compound; system; functional; remark; result
α-cristobalite SiO2(101) with 4.9 single silanols per nm²; "reaction O-Si(nPr)(OMe)2* + H2O → O-Si(OH)(OMe)2* + C3H8 (co-reactant's ligand exchange; following O-H* + Si(nPr)(OMe)3 → O-Si(nPr)(OMe)2* + MeOH; the grafted Si is bonded to one O of the surface), 1.63 nm² cell"; ωB97M-V//r²SCAN+rVV10 with a CCSD(T) cluster correction; not checked against measurements; "adsorption energy of the reactant before it reacts (negative values mean binding) -0.56 eV; reaction energy after desorption of the gaseous product, relative to the separated reactants -1.03 eV; reaction energy from separated reactants to adsorbed products, before desorption -1.35 eV; desorption energy of the gas-phase product 0.32 eV"
otherwise H-terminated Si(001)-(2×1) with rebonded SB steps; reaction SiH2I2(g) → SiH2I* + I* (dissociative adsorption) at two neighbouring rebonded atoms at a step's foot (bare Si and bare Si), 4.73 nm² cell; RPBE//r²SCAN+rVV10; not checked against measurements; "adsorption energy of the reactant before it reacts (negative values mean binding) -0.05 eV; reaction energy relative to the separated reactants -1.89 eV"
Cl/Si(001)-(2×1); "reaction Ge2H6(g) + Cl* → GeH3* + GeH3Cl(g) (exchange with a surface group; the two bonds swap partners) at a surface Ge atom next to Si, 2.36 nm² cell"; HSE06-D3(BJ)//r²SCAN+rVV10; not checked against measurements; "adsorption energy of the reactant before it reacts (negative values mean binding) -0.31 eV; reaction energy after desorption of the gaseous product, relative to the separated reactants -0.37 eV; reaction energy from separated reactants to adsorbed products, before desorption -0.35 eV"